Pb8S3Se5 [Pm], +1.6% (001) biaxial strain, out-of-plane dimension fixed
functional: mBJ
theoretical minimum direct band gap: 1.083 eV

Ga2AlSb3 [Imm2]
functional: PBE
remark: without LO-TO splitting
highest phonon wavenumber at q = 0 (without LO–TO splitting): 306 cm⁻¹

WMoS4, nanosheet
functional: PBE
ionization energy: 5.81 eV

MgZnGeO4 [I212121], ε_[010] = +1.2%, uniaxial
functional: MACE-MPA-0 (machine-learned potential)
average volume per atom: 12.7 Å³/atom

WMoS2Te2 [P-6m2], (0001)-plane biaxial strain: +1.6%
functional: rVV10
lowest q = 0 optical phonon frequency ν_opt (minus sign if imaginary): 26.37 cm⁻¹

HfNb3Si4 [Pmmm], 4 GPa
functional: LDA (VWN)
DOS near E_F (about ±0.2 eV): 0.481 states/eV per atom

La3Se4Br [C2/m]
functional: SevenNet-l3i5 (machine-learned potential)
E_form: -1.93 eV per atom

Zr3AlC2 MAX phase
functional: RPBE
remark: doubtful: it includes the strain energy of another functional's geometry
E_form: -0.79 eV per atom

MgZnO2 [P3m1]
functional: GW (G0W0@LDA)
theoretical band-gap energy: 3.73 eV
measured: Mg0.5Zn0.5O (alloy): band gap = 4.5 eV (film)

InGaSb2 [R-3m]
functional: PBE
Debye temperature (elastic): 159.8 K

ZnSnSe2 [P4mm]
functional: LDA
E_form: -0.20 eV per atom

InAlP2 [R3m]
functional: r²SCAN
lattice parameter along the a axis: 4.021 Å
unit-cell edge length c: 39.52 Å
mass per unit volume: 3.668 g cm⁻³
nearest-neighbor distance averaged over all atoms: 2.427 Å
minimum first-shell distance around Al: 2.356 Å
longest Al bond length in the first coordination shell: 2.433 Å

Ru3Pt [Pmm2], ε_[010] = -0.8%, uniaxial
functional: PBEsol
longest Ru bond length in the first coordination shell: 2.760 Å
average transverse strain: 0.231 %

Ba2ZrTiO6 [P4/mmm], (001)-plane biaxial strain: +2%
functional: SevenNet-0 (machine-learned potential)
average volume per atom: 14.6 Å³/atom

TaNbMo2 [Cmm2]
functional: PBE
DOS near E_F (about ±0.2 eV): 0.644 states/eV per atom
⟨v_F⟩: 6.140 10⁵ m/s

Au3PS4 [Pmn21], on the lattice of Ag3PS4
functional: AM05+U
theoretical band-gap energy: 0.68 eV

GeS (germanium monosulfide), nanosheet, lattice parameters set to GeSe values
functional: PBEsol
ionization energy: 5.13 eV

ScAlN2 [P4/mmm], +2% biaxial strain in the (110) plane
functional: PBE
strain energy per atom: 9.791 meV/atom
avg. in-plane stress (+ = tension): 7.499 GPa

ScInSb2S6, nanosheet
functional: MS2
theoretical minimum direct band gap: 1.578 eV

B2NP [P-6m2]
functional: GFN1-xTB (tight binding)
remark: doubtful: it relaxed to a cell whose proportions differ from the given one's by over 8%
average volume per atom: 11.7 Å³/atom

hawleyite (cadmium sulphide)
functional: PBE
energy relative to wurtzite: 1.27 meV/atom

Ga2TeSe [P-3m1], ε_[1-100] = -0.75%, uniaxial
functional: PBE+D3(BJ)
lowest q = 0 optical phonon frequency ν_opt (minus sign if imaginary): 19.39 cm⁻¹

gamma-GaSe [R3m], +2% biaxial strain in the (0001) plane
functional: PBE+D3(BJ)
lattice parameter along the a axis: 3.856 Å
unit-cell edge length c: 23.47 Å
mass per unit volume: 4.903 g cm⁻³
nearest-neighbor distance averaged over all atoms: 2.479 Å
minimum first-shell distance around Ga: 2.454 Å
longest Ga bond length in the first coordination shell: 2.504 Å
measured: unstrained GaSe (hexagonal): density = 5.03 g/cm³ (300 K); unstrained GaSe (hexagonal, c = 23.86 polytype, R3m): a = 3.74, c = 23.86 Å

Ta2CSi [R-3m]
functional: PBE
lowest q = 0 optical phonon frequency ν_opt (minus sign if imaginary): 116.2 cm⁻¹